{"compound": "amorphous InGaZnO4 generated with a cooling rate of 270 K/ps", "system": "O atom (bonded to 1 In, 1 Ga and 1 Zn at 1.83 to 2.08 Å), melt-quench model no. 1, without defects", "method": "LAK on r²SCAN geometries", "remark": "such values missed their lab check; a learned potential made the glass", "¹⁷O NMR quadrupolar coupling parameter C_Q [MHz]": 4.38}